Calculated properties

Calculations on the barium hafnium titanium phosphide Ba3Hf2TiP6 (C2/m, #12) with DFT (LDA) (remark: doubtful: it includes the strain energy of another functional's geometry) yield an alloy formation enthalpy from the R-3m parent compounds BaTiP2 and BaHfP2 of 8.019 meV/atom.